| Crystal | Symmetry | Method | Computed band-gap energy [eV] |
|---|---|---|---|
| Ti4InO2S | P-6m2, hexagonal | HSE06 | 0.00 |